formula & space group & system & theory & remark & result \\
\hline
pyrochlore Lu$_2$Pt$_2$O$_7$ & - & - & HSE06 & - & theoretical smallest direct gap 3.794 eV; median energy of the optical transitions 7.671 eV \\
Y2MnFe3Ge4 & C222 & - & vdW-DF-C09 & - & net moment 0.47 μB/atom \\
FrAgCu$_2$S$_2$ & C2/c & ordered P$\bar{1}$ structure & LAK & doubtful: it includes the strain energy of another functional's geometry & energy relative to the C2/m order with 67% unlike pairs 0.686 meV/atom \\
CsNa$_2$P & Fm$\bar{3}$m & - & OFR2 & - & mean electron mass 0.34 m_e \\
ScNb$_4$Fe$_5$ & P4/mmm & - & PBEsol & - & volume 14.0 Å³/atom \\
Nb$_4$CoPt$_3$Al$_4$ & Pm & - & vdW-DF2 & - & density of states within about 0.4 eV of the Fermi level 0.641 states/eV per atom \\
NpCr$_2$Ge$_2$ & I4/mmm & - & rMS-RPBEl & - & volume 17.6 Å³/atom \\
Ag$_2$S & C2/m & constrained to the In$_2$S lattice & r2SCAN & - & mean distance to the nearest neighbour 2.548 Å; mean distance from the Ag site to its first shell of neighbours 2.637 Å \\
alpha-HgS & - & (11$\bar{2}$0)-plane biaxial strain: +1.5%, cell clamped out of plane & SevenNet-0+D3(BJ) (machine-learned potential) & - & energy relative to the unstrained cell 2.182 meV/atom; mean in-plane stress, positive in tension 0.932 GPa \\
Ga$_3$B$_3$As$_4$P$_2$ & P3m1 & - & M06-SX & - & theoretical band gap 0.93 eV \\
CuMnZrS$_4$ & Imma & - & PBEsol+DMFT & - & largest lasting moment of a d shell in the paramagnet 4.144 μB; largest instantaneous moment of a d shell 4.257 μB \\
Mg$_2$RhAu$_3$Zn$_{10}$ & Cm & - & PBEsol & - & density of states within about 0.4 eV of the Fermi level 0.314 states/eV per atom \\
Mg$_6$Te$_5$Se & C2/m & - & vdW-DF2 & - & lowest optical phonon at the zone centre (negative if imaginary) 34.97 cm⁻¹ \\
Co$_2$NiGa & P4/mmm & - & LDA & - & energy of formation -0.17 eV/atom \\
1T-HfS$_2$ & - & - & r2SCAN+D3(BJ) & - & elastic constant C33 37.91 GPa; elastic constant C44 10.23 GPa; Poisson's ratio (Hill average) 0.217 \\
LiHfRhGe & F$\bar{4}$3m & - & r2SCAN & - & volume 14.9 Å³/atom \\